| Crystal | Symmetry | Case | Method | Remark | Result |
|---|---|---|---|---|---|
| amorphous oxide with a metal composition of In:Ga:Zn = 1:3:6 | - | Zn atom (neighbours O at 1.85, 1.88 and 1.92 Å; nearest metal Zn at 2.89 Å; 4.51 Å from the defect) at an O vacancy (charge +1; the missing O was bonded to 2 Ga and 1 Zn; nearest metals Ga at 1.7 Å, Ga at 1.7 Å, Zn at 2.0 Å, Zn at 3.1 Å and Zn at 3.5 Å) | r²SCAN | a learned potential made the glass; this form is never the stable one in HSE06 | net s spin on the atom (in its PAW sphere) 0.004 electrons; net p spin on the atom (in its PAW sphere) 0.003 electrons; net d spin on the atom (in its PAW sphere) 0.001 electrons |
| gas-phase dissociation SiMe2Ph → SiMe2 + Ph | - | - | PBE0-D3(BJ)//ωB97X-D3(BJ) | not checked against measurements | bond dissociation energy at 0 K 3.32 eV |
| diamond cubic silicon | Fd3̄m | Cu substitutional, charge -2, spin 1/2, about Cs symmetry, nucleus: Si with 4 Si at 2.36 to 2.37 Å, 5.72 Å from the atom with the most spin, mean of 2 alike | PBEsol on HSE06 geometries | the isotropic part lacks core polarization | isotropic ²⁹Si hyperfine coupling a -23.7 MHz; axial ²⁹Si hyperfine coupling b (A∥ = a + 2b) -3.86 MHz |
| the reaction AlH3F* → AlH2F* + H* on Ru(0001) | - | - | harmonic transition-state theory on r2SCAN+rVV10//rev-vdW-DF2 | the same calculation in rev-vdW-DF2 missed its lab check on barriers | log10 of the forward rate constant in s⁻¹ (200 °C) 12.7; log10 of the forward rate constant in s⁻¹ (300 °C) 12.9; log10 of the forward rate constant in s⁻¹ (400 °C) 13.0; log10 of the backward rate constant in s⁻¹ (300 °C, per site at unit coverages) 13.0 |
| otherwise clean (101̄0)-oriented GaN surface | - | reaction H* + H* → H2(g) (recombinative desorption) at two bonded surface atoms (Al-H and N-H), in-plane supercell area 1.32 nm² | ωB97M-V//r2SCAN+rVV10 | r2SCAN+rVV10 missed its lab check on barriers | activation barrier 2.12 eV; reverse barrier (from the adsorbed products) 0.59 eV |
| gas-phase ion-pair formation e⁻ + RhMe(CO) → RhMe⁻ + CO⁺ + e⁻ | - | - | ωB97M-V//ωB97X-D3(BJ) | not checked against measurements | thermochemical threshold energy at 0 K 15.24 eV |
| monoclinic hafnium oxide | - | Tc dopant on a Hf site, total magnetization (μB): 2 for q = -1, 1 for q = -2 | HSE06 + one-dimensional multiphonon theory | such values missed their lab check badly, and real capture can be far faster | direct multiphonon capture cross-section at 300 K (electron capture at charge -1) 2.5e-17 cm²; direct multiphonon capture cross-section at 150 K (electron capture at charge -1) 7e-18 cm²; direct multiphonon capture cross-section at 450 K (electron capture at charge -1) 4.1e-17 cm²; direct multiphonon capture coefficient at 300 K (electron capture at charge -1) 2.4e-10 cm³/s; activation energy of the capture cross-section near 300 K (electron capture at charge -1) 0.04 eV |
| aniline adsorbed on GaN(0001), with NH2 on three in four of the top Ga atoms and NH3 on the rest | - | adsorbed without dissociation, 0.95/nm² | r2SCAN+rVV10 | the slab has an unscreened polarization field | net Bader charge on the adsorbate 0.01 e; vacuum level shift on adsorption 0.29 eV |
| clean (111) surface of copper | - | pentakis(dimethylamido)tantalum adsorbed on a full inhibitor layer of acetic acid (bound by AcOH → C2H3O2* + ½ H2; 6.7 per nm²), less one molecule per cell,, in-plane cell area 1.48 nm² | r2SCAN+rVV10 | not checked against measurements | molecular adsorption energy (negative if bound) -0.86 eV |
| wurtzite zinc oxide | P6₃mc | interstitial N, charge +1, spin 1, about Cs symmetry, nucleus: Zn with 4 O at 1.91 to 2.11 Å, 2.81 Å from the atom with the most spin | DD-PBE0 on HSE06 geometries | the isotropic part lacks core polarization | isotropic ⁶⁷Zn hyperfine coupling a 2.93 MHz; axial ⁶⁷Zn hyperfine coupling b (A∥ = a + 2b) 1.07 MHz |
| stepped Si(001)-2x1:H surface, SB steps, rebonded edge structure | - | reaction H* + H* → H2(g) (recombinative desorption) at two neighbouring rebonded atoms at a step's foot (Si-H and Ge-H), in-plane supercell area 4.73 nm² | transition-state theory on HSE06-D3(BJ)//r2SCAN+rVV10 | r2SCAN+rVV10 missed its lab check on barriers | log10 of the rate constant of crossing the barrier in s⁻¹ (400 °C) -0.5; log10 of the rate constant of crossing the barrier in s⁻¹ (600 °C) 3.0; log10 of the rate constant of crossing the barrier in s⁻¹ (800 °C) 5.1; log10 of the rate constant of crossing the barrier in s⁻¹ (1000 °C) 6.6 |
| amorphous InGaZnO4 (cooled at 270 K/ps) | - | - | r²SCAN | a learned potential made the glass; this method's gaps are too narrow, to judge by measurements; larger cells give narrower gaps | calculated gap with tail states 1.31 eV |
| loss of SiH₃O from gas-phase SiCl₃(OSiH₃)⁺ to form SiCl₃⁺ | - | - | ωB97M-V//ωB97X-D3(BJ) | not checked against measurements | dissociation energy at 0 K 2.89 eV |
| the gas-phase reaction Be(OtBu)2 → Be(OH)(OtBu) + Me2C=CH2 | - | - | r2SCAN-D4//PBE0-D3(BJ) | not checked against measurements | activation enthalpy at 298 K (one step) 234.2 kJ/mol |
| substitutional Ru on the Ta site in amorphous Ni₅₀Ta₅₀ | - | average over sites | PBEsol on r2SCAN geometries | not checked against measurements; a learned potential made the glass; only 2 sites gave a value; sites were chosen for an easy hop of the host's atom | binding energy to a neighbouring Ta vacancy (positive if they attract) -0.55 eV; barrier to hop into a neighbouring Ta vacancy 0.65 eV |
| gaseous IrOBr | - | name: bromooxoiridium | ωB97M-V//ωB97X-D3(BJ) | not checked against measurements; a ground state's spin is unsure; spin-contaminated | anion vertical detachment energy 2.84 eV |
| MeCHO adsorbed on amorphous SiO2 with 2.1 OSiMe3 and 2.1 OH per nm² | - | adsorbed without dissociation, 0.69/nm² | HSE06-D3//r2SCAN+rVV10 | not checked against measurements; distant slab atoms move, so it may depend on the cell's size; one small patch, and a learned potential made the glass; the surface is metastable, as it has a lower form; at best metastable, as a reacted form is lower in r2SCAN+rVV10 | adsorption energy (negative if bound) -0.60 eV |
| gaseous ReO(OMe)⁺ | - | quartet, cation of: methoxooxorhenium | ωB97X-D3(BJ) | - | Hirshfeld charge on the Re atom 1.02 e; Hirshfeld charge on the lone O on the central Re -0.17 e; Hirshfeld charge on the methoxo ligand 0.14 e; Hirshfeld spin population on the Re atom 2.84; Hirshfeld spin population on the lone O on the central Re 0.06; Hirshfeld spin population on the methoxo ligand 0.10 |
| Si (Fd-3m) with C on 0.463% of the Si sites (2.3×10²⁰ cm⁻³) | - | periodic array of neutral dopants, at the undoped r2SCAN lattice, no spin-orbit coupling | TASK on r2SCAN geometries | not checked against measurements | shift of the valence band edge on doping (aligned at the host's cores) -0.001 eV; spectral weight kept by the valence band edge 99 %; share of the valence band edge on C 0.4 %; shift of the conduction band edge on doping (aligned at the host's cores) 0.002 eV; spectral weight kept by the conduction band edge 98 %; share of the conduction band edge on C 0.5 % |
| amorphous oxide with a metal composition of In:Ga:Zn = 3:1:1 | - | Ga atom (bonded to 5 O at 1.86 to 2.05 Å), non-defective cell, melt-quench realization 2 | r²SCAN | such values missed their lab check; a learned potential made the glass; the sign means little, as η is near 1 | quadrupole coupling C_Q of ⁷¹Ga 7.4 MHz; field-gradient asymmetry η 0.95 |
| gaseous WCl3 | - | - | ωB97M(2)//PBE0-D3(BJ) | - | energy of the broken-symmetry doublet relative to the quartet 50.1 kJ/mol |
| amorphous Ta₂O₅ surface with an OH density of 4.7 nm⁻² | - | reaction C4H12NOSi* + H2O → C4H13NOSi + OH* at a full inhibitor layer of bis(dimethylamino)dimethylsilane (bound by SiMe2(NMe2)2 + H* → SiC4H12N* + C2H7N; 3.1 per nm²), 10 Pa gas pressure, 1.27 nm² cell | transition-state theory on HSE06-D3(BJ)//r2SCAN+rVV10 | r2SCAN+rVV10 missed its lab check on layers' densities and losses; one patch of a glass that a learned potential made; the slab has a lower form | Arrhenius activation energy of desorption of the gaseous product (250 °C) 0.65 eV; log10 of the rate constant of desorption of the gaseous product in s⁻¹ (250 °C) 11.8 |
| Sr-site-substituted SrTiO₃ in the perovskite structure (4 Ba per 8 f.u.) | - | one quasi-random cell, (001) film at -2% biaxial strain, space group P42mc, pseudocubic axes a ≤ b, single domain at 0 K and fixed strain | LDA | the same calculation in r2SCAN+rVV10 missed its lab check; for one orientation of the dopants; the cell is polar, so this may be a frozen ferroelectric's response; r2SCAN+rVV10 missed a lab check of how strain shifts anatase's soft mode; omits the quantum motion that keeps real SrTiO3 non-polar | polarization induced by 1 MV/cm (normal to the film, in the softer sense) 3.24 μC/cm²; energy density stored at 1 MV/cm (normal to the film, in the softer sense) 1.65 J/cm³ |
| amorphous In-Zn oxide (In:Zn = 1:1) | - | In atom (bonded to 5 O at 2.05 to 2.28 Å), defect-free, quenched sample 1 | r2SCAN with semicore states | such values missed their lab check, which had only other elements; a learned potential made the glass | quadrupole coupling C_Q of ¹¹⁵In 210 MHz |